Simulation summary

O dangling bond, one Si back-bond, near the SiO2/Si(110) interface, 5.7 Å into the amorphous SiO2 from interface 1, total charge 0, reaction: O-H + H′2 → O-H′ + HH′
functional: HISS + transition-state theory with a kT/h prefactor
remark: one path at one site in one model; the same calculation in HSE06 missed its lab check
base-10 logarithm of the zero-point-corrected forward rate in s⁻¹ at 125 °C: -24.5
base-10 logarithm of the zero-point-corrected forward rate in s⁻¹ at 400 °C: -9.0
log10 k_−1 (k_−1 in s⁻¹, reverse step, ZPE-corrected) at 125 °C: -24.5
log10 k_−1 (k_−1 in s⁻¹, reverse step, ZPE-corrected) at 400 °C: -9.0

a regular Si-O bond near the interface of HfSiO4 on Si(001), 0.1 Å into the Si from interface 1, the upper (001) face of Si against HfSiO4, total charge 0, reaction: Si-O + HF → Si-F + H-O
functional: r2SCAN + transition-state theory with a kT/h prefactor
remark: one path at one site in one model; not checked against measurements
base-10 logarithm of the zero-point-corrected forward rate in s⁻¹ at 125 °C: -8.1
base-10 logarithm of the zero-point-corrected forward rate in s⁻¹ at 400 °C: 0.7